Formula	Space group	Case	Theory	Remark	Enthalpy of formation [eV/atom]	experiment
Zn<sub>5</sub>In<sub>2</sub>O<sub>8</sub>	I-4m2	-	SevenNet-0 (machine-learned potential)	-	-1.38	-
NbReSe4	Pm	-	rVV10	-	-0.60	-
La6CuAgAl6Si4	P-62m	-	PET-MAD-S 1.6 (machine-learned potential)	-	-0.58	-
TaNi<sub>7</sub>	Fm-3m	-	OFR2	doubtful: it includes the strain energy of another functional's geometry	-0.11	-
La2PdNiBi2	P-6m2	-	HSE06	-	-0.97	-
SnS<sub>3</sub>	P4/nmm	-	PBEsol	-	0.00	-
anatase-type stannic oxide	-	-	PBEsol	-	-1.69	SnO2 (tetragonal, P42/mnm): formation enthalpy -580.7 kJ/mol (298 K)
Pt<sub>3</sub>AgIn<sub>2</sub>	P4/mmm	-	PBEsol	-	-0.28	-
Ni5AgCu4Sb2	Cm	-	HSE06	-	-0.04	-
Rh<sub>5</sub>Ni<sub>2</sub>	I4/mmm	-	PBEsol	-	0.03	-
Hg<sub>2</sub>Pt<sub>2</sub>Ga	C2/c	-	PBEsol	-	-0.22	-
Zr<sub>6</sub>CuSn	Pm-3	-	PBEsol	-	-0.23	-
Ga<sub>3</sub>B<sub>5</sub>N<sub>6</sub>Sb<sub>2</sub>	Pm	-	r2SCAN+rVV10	-	-0.09	-
Zr<sub>3</sub>Nb<sub>3</sub>Ir<sub>2</sub>	Pmm2	-	LDA	doubtful: it includes the strain energy of another functional's geometry	-0.42	-
ScSF	Pmmn	-	vdW-DF	doubtful: it includes the strain energy of another functional's geometry	-3.12	-
W<sub>3</sub>VS<sub>3</sub>Se<sub>5</sub>	P3m1	-	LDA	doubtful: it includes the strain energy of another functional's geometry	-0.73	-
Au<sub>3</sub>AgIn<sub>3</sub>Bi<sub>2</sub>	C222<sub>1</sub>	-	HSE06	-	-0.10	-
LaPdAl	P-6m2	-	r2SCAN	-	-0.76	-
Zr<sub>2</sub>Ti<sub>2</sub>Au	Cmmm	-	HSE06	-	-0.14	-
C12H8AgN5S3	#5	-	r2SCAN+D3(BJ)	-	0.14	-
pyrite-type silicon dioxide	Pa-3	-	LDA	doubtful: it includes the strain energy of another functional's geometry	-2.93	SiO2 (alpha, P3121): formation enthalpy -910.94 kJ/mol (298 K)
Hf<sub>2</sub>NbSe<sub>6</sub>	C2/m	-	r2SCAN+D3(BJ)	doubtful: it includes the strain energy of another functional's geometry	-1.31	-
CsNa2P	Pmmn	-	HSE06	-	-0.31	-
TaMnIrNi	Pmmm	-	r2SCAN	doubtful	-0.42	-
Hg<sub>2</sub>ZnTe<sub>3</sub>	P-3m1	-	HSE06	doubtful: it includes the strain energy of another functional's geometry	-0.12	-
MnGe<sub>2</sub>O<sub>5</sub>	P-1	-	r2SCAN	not the ground state	-1.88	-
InPd<sub>4</sub>BiSb<sub>2</sub>	Cm	Cm ordering	HSE06	doubtful: it includes the strain energy of another functional's geometry	-0.57	-
Co<sub>2</sub>Pt<sub>2</sub>Ni<sub>3</sub>	R-3m	-	PBEsol	-	0.04	-
Ag<sub>6</sub>Cu<sub>3</sub>AlIn<sub>2</sub>	C2/m	-	HSE06	doubtful: it includes the strain energy of another functional's geometry	-0.01	-
YGaGe	P6<sub>3</sub>/mmc	-	PET-OMAD-S (machine-learned potential)	-	-0.67	-
CoCu<sub>3</sub>C<sub>6</sub>N<sub>6</sub>	P-31m	-	MS1	doubtful: it includes the strain energy of another functional's geometry	0.32	-
Zr<sub>2</sub>V<sub>2</sub>C<sub>3</sub>N	R-3m	-	PBEsol	-	-0.91	-